When the In-Li pair (In(Ga)–Li(Ga)) in GaN (charge state 0, total spin 1, approximate point group C1) is calculated with r2SCAN on HSE06 geometries, the net spin on all the Ga atoms is -0.05 electrons, the net spin on all the In atoms is 0.00 electrons, the net spin on all the Li atoms is 0.04 electrons and the net spin on all the N atoms is 2.01 electrons.